Calculated properties

Cr on Ga's site in InGaZnO4 (P2/m) (Ga and Zn ordered in rows, charge +1, spin 1, about Cs symmetry, nucleus: Cr with 5 O at 1.75 to 2.09 Å, part of the defect and with the most spin) was studied in hybrid DFT (HSE06), where its local spin population from Voronoi analysis equals 1.949 electrons, its integrated s spin density inside the atomic PAW sphere equals 0.016 electrons, its spin-up minus spin-down p occupation in the atom's PAW sphere equals 0.011 electrons and its N_d↑ − N_d↓ in the atom's PAW sphere equals 1.933 electrons.
A vacancy of As in zinc-blende GaAs (F-43m) (charge +2, spin 1/2, about C3v symmetry, nucleus: Ga with 3 As at 2.40 Å, 4.5 Å from the atom with the most spin) was studied in r2SCAN on HSE06 geometries (remark: this charge is never the stable one), where its local spin population from Voronoi analysis equals 0.093 electrons.
A H–Ti defect pair (Hᵢ–Ti_Si) in β-trisilicon tetranitride (charge -2, spin 1/2, about Cs symmetry, nucleus: Si with 4 N at 1.67 to 1.82 Å and 1 H at 1.75 Å, 2.84 Å from the atom with the most spin, mean of 2 alike) was studied in DD-PBE0 on HSE06 geometries, where its local spin population from Voronoi analysis equals 0.004 electrons.
Interstitial Cu in alpha-Al2O3 (R-3c) (charge 0, spin 1/2, about C1 symmetry, nucleus: O with 4 Al at 1.84 to 2.10 Å and 1 Cu at 2.35 Å, 2.1 Å from the atom with the most spin) was studied in r2SCAN on HSE06 geometries (remark: this charge is never the stable one), where its local spin population from Voronoi analysis equals 0.096 electrons.
Within r2SCAN on HSE06 geometries, the Si vacancy in quartz (silicon(IV) oxide) (P3₂21) (charge -3, spin 1/2, about C1 symmetry, nucleus: Si with 4 O at 1.57 to 1.66 Å, 3.75 Å from the atom with the most spin) (remark: HSE06, which gave the structure, may spread the hole too far) is found to have a local spin population from Voronoi analysis of 0.013 electrons.
Within DD-PBE0 on HSE06 geometries, a H–vacancy defect pair (Hᵢ–V_O) in zircon-type hafnium(IV) silicate (charge -2, spin 1/2, about C1 symmetry, nucleus: Si with 4 O at 1.58 to 1.64 Å, 3.23 Å from the atom with the most spin) is found to have a local spin population from Voronoi analysis of 0.005 electrons.
A N–Si defect pair (Nᵢ–Si_Hf) in monoclinic hafnium(IV) oxide (P2₁/c) (charge 0, spin 1/2, about C1 symmetry, nucleus: Hf with 7 O at 2.00 to 2.19 Å, 3.07 Å from the atom with the most spin) was studied in hybrid DFT (HSE06) (remark: this charge is never the stable one), where its local spin population from Voronoi analysis equals 0.009 electrons, its spin-up minus spin-down p occupation in the atom's PAW sphere equals 0.001 electrons and its N_d↑ − N_d↓ in the atom's PAW sphere equals 0.008 electrons.
A F–Au defect pair (Fᵢ–Au_Si) in Si (elemental silicon) (charge -1, spin 1/2, about Cs symmetry, nucleus: Au with 3 Si at 2.34 to 2.43 Å and 1 F at 2.47 Å, part of the defect, 2.43 Å from the atom with the most spin) was studied in r2SCAN on HSE06 geometries (remark: sensitive to the k-mesh), where its local spin population from Voronoi analysis equals 0.153 electrons.
A Fe interstitial defect in 4H-carborundum (4H polytype, charge 0, spin 1, about C3v symmetry, nucleus: Si with 4 C at 1.87 to 1.94 Å and 1 Fe at 2.33 Å, 2.33 Å from the atom with the most spin, mean of 3 alike) was studied in r2SCAN on HSE06 geometries, where its local spin population from Voronoi analysis equals 0.003 electrons.
Within r2SCAN on HSE06 geometries, a substitutional Mg impurity in C (carbon) (Fd3̄m) (charge +1, spin 3/2, about Td symmetry, nucleus: C with 4 C at 1.49 to 1.55 Å, 1.49 Å from the atom with the most spin, mean of 12 alike) is found to have a local spin population from Voronoi analysis of 0.009 electrons.
Within PBEsol on HSE06 geometries, a substitutional N impurity at the O site in cubic yttrium sesquioxide (Ia3̄) (charge +3, spin 1, about C1 symmetry, nucleus: Y with 5 O at 2.15 to 2.30 Å and 1 N at 2.72 Å, 2.72 Å from the atom with the most spin) (remark: this charge is never the stable one) is found to have a local spin population from Voronoi analysis of 0.013 electrons.
Within PBEsol on HSE06 geometries, a substitutional Cu impurity at the Zr site in baddeleyite (zirconium(IV) oxide) (charge 0, spin 1/2, about C1 symmetry, nucleus: Zr with 7 O at 2.05 to 2.28 Å, 2.11 Å from the atom with the most spin) is found to have a local spin population from Voronoi analysis of -0.008 electrons.